First-principles data

PBEsol predicts that Ca3 H2 Sn1(1 1 0) surface (Cmcm) (20.7 Å film) has a distance between the film's outermost nuclei of 19.50 Å and a shortest distance between two atoms of 2.164 Å.

PBE predicts that manganese ditelluride(0 0 1) surface (Pa-3) (6.7 Å film) has a distance between the film's outermost nuclei of 5.104 Å.

r2SCAN predicts that H1 La1 S1(1 0 0) surface (P4/nmm) (8.1 Å film) has a distance between the film's outermost nuclei of 6.316 Å and a shortest distance between two atoms of 2.372 Å.

PBEsol gives alpha-calcium hydride(0 1 0) surface (5.3 Å film) a distance between the film's outermost nuclei of 4.253 Å and a shortest distance between two atoms of 2.086 Å.

PBEsol predicts that the (11-20) surface of AgHF2 (R-3m) (7.4 Å film) has a distance between the film's outermost nuclei of 5.535 Å and a shortest distance between two atoms of 1.142 Å.